Simulation summary

Crystal; Space group; Theory; Result
CuAuSi2; P2/m; r2SCAN; bulk modulus 99 GPa
Sc2MnFeGe2C; Cm; r2SCAN; "Sc 3d PDOS at EF (states/eV/Sc atom) 0.43; Mn 3d PDOS at EF (states/eV/Mn atom) 0.58; Fe 3d PDOS at EF (states/eV/Fe atom) 0.51; Ge 4s PDOS at EF (states/eV/Ge atom) 0.011; Ge 4p PDOS at EF (states/eV/Ge atom) 0.21; C 2p PDOS at EF (states/eV/C atom) 0.14"